Calculated properties

## gas-phase proton-transfer reaction PtF6 + CH3CH2OH → Pt(CH3CH2O)F5 + HF
transition-state theory with Eckart tunneling on r²SCAN-D4//ωB97X-D3(BJ) results
remark: the same calculation in ωB97M-V missed its lab check on rates; in ωB97M-V at 300 °C it's limited by collisions, so only an upper bound; overstated, as the saddle lies below the reactants; strong spin-orbit coupling is left out
log10 of the rate constant in cm³ molecule⁻¹ s⁻¹ (100 °C, high-pressure limit): -12.3
log10 of the rate constant in cm³ molecule⁻¹ s⁻¹ (200 °C, high-pressure limit): -12.3
log10 of the rate constant in cm³ molecule⁻¹ s⁻¹ (300 °C, high-pressure limit): -12.3
log10 of the rate constant in cm³ molecule⁻¹ s⁻¹ (400 °C, high-pressure limit): -12.3

## the gas-phase ligand exchange Co(acac)2 + SiH2Cl2 → Co(acac)Cl + SiH2ClOC(CH3)(CHC(CH3)(O)), acac: acetylacetonate
transition-state theory with Eckart tunneling on PBE0-D3(BJ)//ωB97X-D3(BJ) results
remark: not checked against measurements
log10 of the rate constant in cm³ molecule⁻¹ s⁻¹ (100 °C, high-pressure limit): -19.7
log10 of the rate constant in cm³ molecule⁻¹ s⁻¹ (200 °C, high-pressure limit): -18.8
log10 of the rate constant in cm³ molecule⁻¹ s⁻¹ (300 °C, high-pressure limit): -18.2
log10 of the rate constant in cm³ molecule⁻¹ s⁻¹ (400 °C, high-pressure limit): -17.8

## gas-phase ligand-exchange pathway from Si(CH3)4 + SiH3N(CH3)2 to Si(CH3)3(N(CH3)2) + SiH3CH3
transition-state theory with Eckart tunneling on r²SCAN-D4//ωB97X-D3(BJ) results
remark: not checked against measurements
log10 of the rate constant in cm³ molecule⁻¹ s⁻¹ (100 °C, high-pressure limit): -46.7
log10 of the rate constant in cm³ molecule⁻¹ s⁻¹ (200 °C, high-pressure limit): -40.3
log10 of the rate constant in cm³ molecule⁻¹ s⁻¹ (300 °C, high-pressure limit): -36.1
log10 of the rate constant in cm³ molecule⁻¹ s⁻¹ (400 °C, high-pressure limit): -33.2

## bimolecular gas-phase exchange NbI5 + Al(C2H5)3 → Nb(C2H5)I4 + Al(C2H5)2I
transition-state theory with Eckart tunneling on PW6B95-D3(BJ)//ωB97X-D3(BJ) results
remark: not checked against measurements; one step's saddle wasn't found in DFT; overstated, as the saddle lies below the reactants
log10 of the rate constant in cm³ molecule⁻¹ s⁻¹ (100 °C, high-pressure limit): -11.5
log10 of the rate constant in cm³ molecule⁻¹ s⁻¹ (200 °C, high-pressure limit): -12.6
log10 of the rate constant in cm³ molecule⁻¹ s⁻¹ (300 °C, high-pressure limit): -13.2
log10 of the rate constant in cm³ molecule⁻¹ s⁻¹ (400 °C, high-pressure limit): -13.7

## gas-phase protolytic ligand exchange between Ti(CH3)Cl3 and CH3CH(CH3)OH forming Ti(CH3CH(CH3)O)Cl3 and CH4
transition-state theory with Eckart tunneling on PW6B95-D3(BJ)//ωB97X-D3(BJ) results
remark: the same calculation in ωB97M-V missed its lab check on rates
log10 of the rate constant in cm³ molecule⁻¹ s⁻¹ (100 °C, high-pressure limit): -19.7
log10 of the rate constant in cm³ molecule⁻¹ s⁻¹ (200 °C, high-pressure limit): -19.0
log10 of the rate constant in cm³ molecule⁻¹ s⁻¹ (300 °C, high-pressure limit): -18.5
log10 of the rate constant in cm³ molecule⁻¹ s⁻¹ (400 °C, high-pressure limit): -18.1

## gas-phase protolysis Hf(N(CH3)2)4 + CH3CH(CH3)OH → Hf(CH3CH(CH3)O)(N(CH3)2)3 + HN(CH3)2
transition-state theory with Eckart tunneling on PW6B95-D3(BJ)//ωB97X-D3(BJ) results
remark: the same calculation in ωB97M-V missed its lab check on rates; overstated, as the saddle lies below the reactants
log10 of the rate constant in cm³ molecule⁻¹ s⁻¹ (100 °C, high-pressure limit): -10.9
log10 of the rate constant in cm³ molecule⁻¹ s⁻¹ (200 °C, high-pressure limit): -12.1
log10 of the rate constant in cm³ molecule⁻¹ s⁻¹ (300 °C, high-pressure limit): -12.8
log10 of the rate constant in cm³ molecule⁻¹ s⁻¹ (400 °C, high-pressure limit): -13.3

## gas-phase proton-transfer reaction Ta(OH)I4 + H2O → Ta(OH)2I3 + HI
transition-state theory with Eckart tunneling on PW6B95-D3(BJ)//ωB97X-D3(BJ) results
remark: the same calculation in ωB97M-V missed its lab check on rates
log10 of the rate constant in cm³ molecule⁻¹ s⁻¹ (100 °C, high-pressure limit): -15.4
log10 of the rate constant in cm³ molecule⁻¹ s⁻¹ (200 °C, high-pressure limit): -15.1
log10 of the rate constant in cm³ molecule⁻¹ s⁻¹ (300 °C, high-pressure limit): -14.9
log10 of the rate constant in cm³ molecule⁻¹ s⁻¹ (400 °C, high-pressure limit): -14.7

## gas-phase silyl group transfer between ZnCl2 and Si2Cl6 producing Zn(SiCl3)Cl and SiCl4
transition-state theory with Eckart tunneling on ωB97M-V//ωB97X-D3(BJ) results
remark: not checked against measurements
log10 of the rate constant in cm³ molecule⁻¹ s⁻¹ (100 °C, high-pressure limit): -35.4
log10 of the rate constant in cm³ molecule⁻¹ s⁻¹ (200 °C, high-pressure limit): -30.9
log10 of the rate constant in cm³ molecule⁻¹ s⁻¹ (300 °C, high-pressure limit): -27.9
log10 of the rate constant in cm³ molecule⁻¹ s⁻¹ (400 °C, high-pressure limit): -25.8

## bimolecular gas-phase exchange SiHCl3 + SiF4 → SiHCl2F + SiClF3
transition-state theory with Eckart tunneling on ωB97M-V//ωB97X-D3(BJ) results
remark: not checked against measurements
log10 of the rate constant in cm³ molecule⁻¹ s⁻¹ (100 °C, high-pressure limit): -36.6
log10 of the rate constant in cm³ molecule⁻¹ s⁻¹ (200 °C, high-pressure limit): -31.9
log10 of the rate constant in cm³ molecule⁻¹ s⁻¹ (300 °C, high-pressure limit): -28.8
log10 of the rate constant in cm³ molecule⁻¹ s⁻¹ (400 °C, high-pressure limit): -26.6

## gas-phase protolytic release of cyclopentadiene from CpRu(CO)2Et by CH3CH2OH, leaving Ru(CH3CH2O)(C2H5)(CO)2
transition-state theory with Eckart tunneling on PW6B95-D3(BJ)//ωB97X-D3(BJ) results
remark: the same calculation in ωB97M-V missed its lab check on rates
log10 of the rate constant in cm³ molecule⁻¹ s⁻¹ (100 °C, high-pressure limit): -33.1
log10 of the rate constant in cm³ molecule⁻¹ s⁻¹ (200 °C, high-pressure limit): -29.3
log10 of the rate constant in cm³ molecule⁻¹ s⁻¹ (300 °C, high-pressure limit): -26.8
log10 of the rate constant in cm³ molecule⁻¹ s⁻¹ (400 °C, high-pressure limit): -25.1

## formation of Sn(CH2)(CH3)3 and HCl from Sn(CH3)4 and a free Cl atom via gas-phase abstraction
transition-state theory with Eckart tunneling on ωB97M-V//ωB97X-D3(BJ) results
log10 of the rate constant in cm³ molecule⁻¹ s⁻¹ (100 °C, high-pressure limit): -9.8
log10 of the rate constant in cm³ molecule⁻¹ s⁻¹ (200 °C, high-pressure limit): -10.0
log10 of the rate constant in cm³ molecule⁻¹ s⁻¹ (300 °C, high-pressure limit): -10.2
log10 of the rate constant in cm³ molecule⁻¹ s⁻¹ (400 °C, high-pressure limit): -10.3

## the gas-phase protolysis Ni(CH2CHCH2)Cp + CH3C(O)OH → Ni(CH3C(O)O)Cp + CH3CHCH2
transition-state theory with Eckart tunneling on PW6B95-D3(BJ)//ωB97X-D3(BJ) results
remark: the same calculation in ωB97M-V missed its lab check on rates; needs a change of spin, so may be far slower; another path, which needs no crossing of spins, may set the rate
log10 of the rate constant in cm³ molecule⁻¹ s⁻¹ (100 °C, triplet path, high-pressure limit): -18.4
log10 of the rate constant in cm³ molecule⁻¹ s⁻¹ (200 °C, triplet path, high-pressure limit): -17.5
log10 of the rate constant in cm³ molecule⁻¹ s⁻¹ (300 °C, triplet path, high-pressure limit): -16.9
log10 of the rate constant in cm³ molecule⁻¹ s⁻¹ (400 °C, triplet path, high-pressure limit): -16.4

## the gas-phase abstraction Pt(CH3)2(CO)2 + OH → Pt(CH2)(CH3)(CO)2 + H2O
transition-state theory with Eckart tunneling on CCSD(T)//ωB97X-D3(BJ) results
remark: not checked against measurements; overstated, as the saddle lies below the reactants; its basis overbinds saddles with such heavy atoms, so the barrier is probably too low
log10 of the rate constant in cm³ molecule⁻¹ s⁻¹ (100 °C, high-pressure limit): -13.0
log10 of the rate constant in cm³ molecule⁻¹ s⁻¹ (200 °C, high-pressure limit): -12.9
log10 of the rate constant in cm³ molecule⁻¹ s⁻¹ (300 °C, high-pressure limit): -12.8
log10 of the rate constant in cm³ molecule⁻¹ s⁻¹ (400 °C, high-pressure limit): -12.7

## gas-phase addition W((CH3)3CN)2(N(CH3)2)2 + HCl → W((CH3)3CNH)((CH3)3CN)(N(CH3)2)2Cl
transition-state theory with Eckart tunneling on PW6B95-D3(BJ)//ωB97X-D3(BJ) results
remark: not checked against measurements; overstated, as the saddle lies below the reactants; may be far slower at low pressure
log10 of the rate constant in cm³ molecule⁻¹ s⁻¹ (100 °C, high-pressure limit): -10.0
log10 of the rate constant in cm³ molecule⁻¹ s⁻¹ (200 °C, high-pressure limit): -10.7
log10 of the rate constant in cm³ molecule⁻¹ s⁻¹ (300 °C, high-pressure limit): -11.2
log10 of the rate constant in cm³ molecule⁻¹ s⁻¹ (400 °C, high-pressure limit): -11.5

## the gas-phase abstraction Cu(P(CH3)3)(acac) + OH → Cu(P(CH2)(CH3)2)(acac) + H2O, acac: acetylacetonate
transition-state theory with Eckart tunneling on r²SCAN-D4//ωB97X-D3(BJ) results
remark: not checked against measurements; in ωB97M-V at 300 °C it's limited by collisions, so only an upper bound; overstated, as the saddle lies below the reactants; the pair may be trapped as a complex
log10 of the rate constant in cm³ molecule⁻¹ s⁻¹ (100 °C, high-pressure limit): -9.3
log10 of the rate constant in cm³ molecule⁻¹ s⁻¹ (200 °C, high-pressure limit): -9.2
log10 of the rate constant in cm³ molecule⁻¹ s⁻¹ (300 °C, high-pressure limit): -9.2
log10 of the rate constant in cm³ molecule⁻¹ s⁻¹ (400 °C, high-pressure limit): -9.1

## gas-phase protolysis TaH2Cp2I + HI → TaHCp2I2 + H2
transition-state theory with Eckart tunneling on PBE0-D3(BJ)//ωB97X-D3(BJ) results
remark: the same calculation in ωB97M-V missed its lab check on rates
log10 of the rate constant in cm³ molecule⁻¹ s⁻¹ (100 °C, high-pressure limit): -17.0
log10 of the rate constant in cm³ molecule⁻¹ s⁻¹ (200 °C, high-pressure limit): -16.1
log10 of the rate constant in cm³ molecule⁻¹ s⁻¹ (300 °C, high-pressure limit): -15.5
log10 of the rate constant in cm³ molecule⁻¹ s⁻¹ (400 °C, high-pressure limit): -15.1

## gas-phase ligand exchange MoH2(EtCp)2 + SiH3N(CH3)2 → MoH(N(CH3)2)(EtCp)2 + SiH4
transition-state theory with Eckart tunneling on PW6B95-D3(BJ)//ωB97X-D3(BJ) results
remark: not checked against measurements; part of the path wasn't followed, so the barrier may be higher
log10 of the rate constant in cm³ molecule⁻¹ s⁻¹ (100 °C, high-pressure limit): -46.1
log10 of the rate constant in cm³ molecule⁻¹ s⁻¹ (200 °C, high-pressure limit): -40.0
log10 of the rate constant in cm³ molecule⁻¹ s⁻¹ (300 °C, high-pressure limit): -36.0
log10 of the rate constant in cm³ molecule⁻¹ s⁻¹ (400 °C, high-pressure limit): -33.2

## the gas-phase ligand exchange Pt(CH3)2(cod) + SiH2Cl2 → PtH(CH3)(cod) + SiHCl2CH3, cod: 1,5-cyclooctadiene
transition-state theory with Eckart tunneling on PW6B95-D3(BJ)//ωB97X-D3(BJ) results
remark: not checked against measurements; part of the path wasn't followed, so the barrier may be higher
log10 of the rate constant in cm³ molecule⁻¹ s⁻¹ (100 °C, high-pressure limit): -23.1
log10 of the rate constant in cm³ molecule⁻¹ s⁻¹ (200 °C, high-pressure limit): -21.6
log10 of the rate constant in cm³ molecule⁻¹ s⁻¹ (300 °C, high-pressure limit): -20.7
log10 of the rate constant in cm³ molecule⁻¹ s⁻¹ (400 °C, high-pressure limit): -20.0

## gas-phase ligand exchange Cp2MoH2 + SiCl4 → Cp2Mo(H)Cl + SiHCl3
transition-state theory with Eckart tunneling on r²SCAN-D4//ωB97X-D3(BJ) results
remark: not checked against measurements
log10 of the rate constant in cm³ molecule⁻¹ s⁻¹ (100 °C, high-pressure limit): -34.0
log10 of the rate constant in cm³ molecule⁻¹ s⁻¹ (200 °C, high-pressure limit): -30.0
log10 of the rate constant in cm³ molecule⁻¹ s⁻¹ (300 °C, high-pressure limit): -27.4
log10 of the rate constant in cm³ molecule⁻¹ s⁻¹ (400 °C, high-pressure limit): -25.5

## gas-phase ligand exchange Ti(N(CH3)2)2Cl2 + Si2H6 → TiH(N(CH3)2)Cl2 + CH3N(CH3)SiH2SiH3
transition-state theory with Eckart tunneling on r²SCAN-D4//ωB97X-D3(BJ) results
remark: not checked against measurements
log10 of the rate constant in cm³ molecule⁻¹ s⁻¹ (100 °C, high-pressure limit): -23.7
log10 of the rate constant in cm³ molecule⁻¹ s⁻¹ (200 °C, high-pressure limit): -22.0
log10 of the rate constant in cm³ molecule⁻¹ s⁻¹ (300 °C, high-pressure limit): -20.9
log10 of the rate constant in cm³ molecule⁻¹ s⁻¹ (400 °C, high-pressure limit): -20.1

## gas-phase proton-transfer reaction SnCl4 + CH3SH → Sn(CH3S)Cl3 + HCl
transition-state theory with Eckart tunneling on PBE0-D3(BJ)//ωB97X-D3(BJ) results
remark: the same calculation in ωB97M-V missed its lab check on rates
log10 of the rate constant in cm³ molecule⁻¹ s⁻¹ (100 °C, high-pressure limit): -18.8
log10 of the rate constant in cm³ molecule⁻¹ s⁻¹ (200 °C, high-pressure limit): -17.8
log10 of the rate constant in cm³ molecule⁻¹ s⁻¹ (300 °C, high-pressure limit): -17.1
log10 of the rate constant in cm³ molecule⁻¹ s⁻¹ (400 °C, high-pressure limit): -16.5

## the gas-phase protolysis Ti(CH3)2Cp2 + HCl → Ti(CH3)Cp2Cl + CH4
transition-state theory with Eckart tunneling on PW6B95-D3(BJ)//ωB97X-D3(BJ) results
remark: the same calculation in ωB97M-V missed its lab check on rates
log10 of the rate constant in cm³ molecule⁻¹ s⁻¹ (100 °C, high-pressure limit): -15.0
log10 of the rate constant in cm³ molecule⁻¹ s⁻¹ (200 °C, high-pressure limit): -14.8
log10 of the rate constant in cm³ molecule⁻¹ s⁻¹ (300 °C, high-pressure limit): -14.7
log10 of the rate constant in cm³ molecule⁻¹ s⁻¹ (400 °C, high-pressure limit): -14.5

## gas-phase proton-transfer reaction TiBr3F + HF → TiBr2F2 + HBr
transition-state theory with Eckart tunneling on PW6B95-D3(BJ)//ωB97X-D3(BJ) results
remark: the same calculation in ωB97M-V missed its lab check on rates
log10 of the rate constant in cm³ molecule⁻¹ s⁻¹ (100 °C, high-pressure limit): -18.0
log10 of the rate constant in cm³ molecule⁻¹ s⁻¹ (200 °C, high-pressure limit): -17.0
log10 of the rate constant in cm³ molecule⁻¹ s⁻¹ (300 °C, high-pressure limit): -16.3
log10 of the rate constant in cm³ molecule⁻¹ s⁻¹ (400 °C, high-pressure limit): -15.8

## gas-phase silyl group transfer between HfF4 and SiHCl3 producing Hf(SiCl3)F3 and HF
transition-state theory with Eckart tunneling on PBE0-D3(BJ)//ωB97X-D3(BJ) results
remark: not checked against measurements
log10 of the rate constant in cm³ molecule⁻¹ s⁻¹ (100 °C, high-pressure limit): -40.3
log10 of the rate constant in cm³ molecule⁻¹ s⁻¹ (200 °C, high-pressure limit): -34.7
log10 of the rate constant in cm³ molecule⁻¹ s⁻¹ (300 °C, high-pressure limit): -31.1
log10 of the rate constant in cm³ molecule⁻¹ s⁻¹ (400 °C, high-pressure limit): -28.6